- amorphous-phase MgAl2O4, one Ar atom, static, min.-energy site, 1 cell, d(center–nearest atom) = 2.45 Å in pristine glass, min. contact d(Ar···Al) = 2.56 Å: r2SCAN+rVV10 (remark: a learned potential made the glass) Bader charge on Ar -0.09 e, largest atomic displacement u_max (glass atoms only) 0.23 angstrom, glass deformation energy E_def 0.31 eV
- amorphous-phase La2Si2O7, one Ar atom, static, min.-energy site, 1 cell, d(center–nearest atom) = 2.51 Å in pristine glass, min. contact d(Ar···O) = 2.65 Å: r2SCAN+rVV10 (remark: a learned potential made the glass) Bader charge on Ar -0.01 e, largest atomic displacement u_max (glass atoms only) 0.26 angstrom, glass deformation energy E_def 0.24 eV
- amorphous-phase Ga2O3, one Ar atom, at one cell's bottleneck, in a ring of 5 Ga and 5 O atoms, centred 1.69 Å from the nearest atom of the undisturbed glass, closest contact Ar to O 2.38 Å, at the transition state: r2SCAN+rVV10 (remark: a learned potential made the glass; bonds of the glass change) Bader charge on Ar -0.03 e, largest atomic displacement u_max (glass atoms only) 1.14 angstrom, glass deformation energy E_def 2.01 eV, strain energy not recovered on removing the gas 0.58 eV